Computed values

Within HSE06, a MnRh2O4(1 0 0) slab (No. 227) (half a layer of Mn termination above 2 O, from the bulk band edges) is found to have an E_vac − E_VBM of 5.28 eV.
Within r2SCAN, a La3GaOS5(0 0 1) slab (No. 62) (S termination above GaS, from the bulk band edges) is found to have an E_vac − E_VBM of 6.34 eV.
Within r2SCAN, the (001) surface of Mg2SnGeP4 (I-4) (ending in half a plane of P over MgSn, from the bulk band edges) is found to have an E_vac − E_VBM of 5.63 eV.
a high-temperature BaGeO3(0 0 1) slab (O termination above Ba, from the bulk band edges) was studied in HSE06, where its E_vac − E_VBM equals 6.57 eV.
Within r2SCAN, a (1 1 0)-oriented surface of Ca2V2O7(O2) (No. 15) (2 O termination above CaO2, from the bulk band edges) is found to have an E_vac − E_VBM of 6.99 eV.
Within r2SCAN, a Be2SnSiP4(1 1 0) slab (No. 82) (P termination above BeSi, from the bulk band edges) is found to have an E_vac − E_VBM of 5.68 eV.
Within HSE06, a Zn2SnSiP4(0 0 1) slab (No. 82) (half a layer of P termination above ZnSi, from the bulk band edges) is found to have an E_vac − E_VBM of 6.15 eV.
Within r2SCAN, a PrHo3S6(1 0 0) slab (No. 11) (S termination above Ho, from the bulk band edges) (remark: 4f levels left out) is found to have an E_vac − E_VBM of 5.33 eV.
The (11-20) surface of MgZnO2 (P3m1) (ending in MgZnO2 over MgZnO2, from the bulk band edges) was studied in r2SCAN, where its E_vac − E_VBM equals 5.60 eV.
a CaCrP2O7(1 0 0) slab (No. 2) (O termination above O, O and Ca, from the bulk band edges) was studied in HSE06, where its E_vac − E_VBM equals 6.31 eV.
a BaSrSnSe4(0 1 0) slab (No. 40) (half a layer of Ba termination above Se, from the bulk band edges) was studied in r2SCAN+rVV10, where its E_vac − E_VBM equals 4.57 eV.
The (210) surface of La2HfO5 (Pnma) (ending in 3 O over 2 O, from the bulk band edges) was studied in r2SCAN, where its E_vac − E_VBM equals 6.14 eV.
a Cu2Ga2SeS3(1 1 -1) slab (No. 5) (CuGaSeS termination above GaS2, from the bulk band edges) was studied in HSE06, where its E_vac − E_VBM equals 5.93 eV.
Experimentally, SiO2 (amorphous) has an ionisation energy of 9.4 eV. a SiO2(0 1 1) slab (No. 72) (O termination above Si, from the bulk band edges) was studied in HSE06, where its E_vac − E_VBM equals 10.65 eV.
a Ba3ZnO4(0001) slab (No. 167) (half a layer of O termination above Ba3ZnO3, from the bulk band edges) was studied in r2SCAN, where its E_vac − E_VBM equals 3.00 eV.
Within r2SCAN+U, a Sr2CoSbO6(0 0 1) slab (No. 12) (half a layer of Co termination above O, from the bulk band edges) is found to have an E_vac − E_VBM of 5.15 eV.
The (100) surface of CoC4N6 (Pnnm) (ending in N (out of 3 N) over half a plane of C, 2 N (out of 3 N) and Co, from the bulk band edges) was studied in r2SCAN, where its E_vac − E_VBM equals 6.50 eV.
a BiF5(2 1 0) slab (No. 87) (2 F (out of BiF5) termination above BiF3 (out of BiF5) and BiF5, from the bulk band edges) was studied in HSE06, where its E_vac − E_VBM equals 12.22 eV.
a CaMg3SiN4(1 1 0) slab (No. 88) (Ca termination above Ca and N, from the bulk band edges) was studied in HSE06, where its E_vac − E_VBM equals 3.95 eV.
Within r2SCAN, a LaMgB3O7(2 2 1) slab (No. 67) (half a layer of O termination above B, from the bulk band edges) is found to have an E_vac − E_VBM of 7.27 eV.
Within HSE06, a Cu2Ga2Te3Se(1 1 -1) slab (No. 5) (CuGaTeSe termination above CuTe, from the bulk band edges) is found to have an E_vac − E_VBM of 5.21 eV.
a KAu(SO4)2(1 0 0) slab (No. 15) (O termination above S, O and O, from the bulk band edges) was studied in HSE06, where its E_vac − E_VBM equals 10.21 eV.
a WMoSe4(0001) slab (No. 164) (Se termination above W, Se, Se and Mo, from the bulk band edges) was studied in HSE06, where its E_vac − E_VBM equals 5.24 eV.
Within HSE06, a Mg2HgTe3(3 3 -1) slab (No. 9) (Mg2HgTe3 termination above Mg2HgTe3, from the bulk band edges) is found to have an E_vac − E_VBM of 5.97 eV.